compound & space group & theory & result \\
\hline
BaLa2Sc2O7 & P42/mnm & r2SCAN meta-GGA & first moment of the normalized barium partial phonon density of states 98 cm-1; first moment of the normalized lanthanum partial phonon density of states 136 cm-1; first moment of the normalized scandium partial phonon density of states 303 cm-1; first moment of the normalized oxygen partial phonon density of states 356 cm-1 \\
AsCaSbSrZn & Cmc21, orthorhombic & r2SCAN and r2SCAN+rVV10 & highest polar longitudinal optical phonon frequency 255 cm-1 \\